compound, symmetry, case, expt., method, remark, result
titanium niobium germanide TiNbGe4, "F222, orthorhombic", -, -, r2SCAN, -, electronic density of states near the Fermi level (within about 0.4 eV) 0.329 states/eV per atom
NbSe3TeW, "P3m1, trigonal", -, -, rVV10, -, heat of formation -0.48 eV atom⁻¹
hafnium zirconium titanium sulfide Hf2ZrTiS8, -, "neutral S vacancy (V_{S}) (next to 2 Hf and 1 Ti) in a sheet, 36-atom cell, chemical potentials of the pure elements", -, MACE-MPA-0+D3(BJ) (machine-learned potential), -, ΔEf 2.45 eV
alpha-cristobalite silicon(IV) oxide(1 0 0), "P43212, tetragonal", 7.6 Å thick, SiO2 (amorphous): electron affinity = 0.9 eV (298 K), HSE06@PBE, -, CBM depth below vacuum 1.82 eV
V, Im-3m, "(311) surface, 5.0 Å film", V (Im-3m): work function = 4.3 eV (bulk), PBEsol, -, vacuum work function 3.27 eV
alpha-PbO2-type tin(IV) oxide, "Pbcn, orthorhombic", -, "SnO2 (tetragonal, P42/mnm): formation enthalpy = -580.7 kJ/mol (298 K)", SevenNet-0 (machine-learned potential), -, heat of formation -1.67 eV atom⁻¹
cubic barium zirconium oxide, -, "neutral Ba vacancy (V_{Ba}), 40-atom cell, chemical potentials of the pure elements", -, PBEsol, -, ΔEf 8.69 eV
aluminum gallium arsenide Al2GaAs3, "P1, triclinic", -, -, PBE, -, conduction-band effective mass 0.11 mₑ
ordered Si0.5Ge0.25Sn0.25(11-20), "R3m, rhombohedral", H-capped slab of thickness 8.2 Å, -, r2SCAN, doubtful: it includes the strain energy of another functional's geometry, surface formation energy with respect to the bulk and H2 molecules 0.196 J/m2
titanium monosilicide, "Cmmm, orthorhombic", "Hf incorporated on the Ti sublattice (Hf_{Ti}), sublattice concentration 1/16", -, MACE-MPA-0 (machine-learned potential), -, substitution energy E_sub 0.35 eV
RuPtGeSi, P21, -, -, PBE, -, smallest interatomic separation 2.512 angstrom
SrAl4O7, C2/c, "neutral Al vacancy (site 2 of 2), 24-atom cell", -, PBEsol, -, mean outward relaxation of the nearest neighbours around the defect 0.196 angstrom; largest displacement of a host atom 0.492 angstrom
titanium niobium molybdenum silicide TiNbMoSi6, "P2, monoclinic", -, -, r2SCAN, -, electronic density of states near the Fermi level (within about 0.4 eV) 0.305 states/eV per atom
zirconium tantalum carbide ZrTa3C4, "Pm-3m, cubic", "neutral Ta vacancy (V_{Ta}), 32-atom cell, chemical potentials of the pure elements", -, PBE, doubtful: it includes the strain energy of another functional's geometry, ΔEf 4.50 eV
B31 nickel monosilicide(1 0 0), -, 7.7 Å thick, -, PBE, -, electronic density of states near the Fermi level (within about 0.2 eV) 0.568 states/eV per atom
ordered AlP0.75As0.25(0 1 0), "Cm, monoclinic", 7.9 Å thick, -, r2SCAN, -, surface formation energy 0.98 J/m2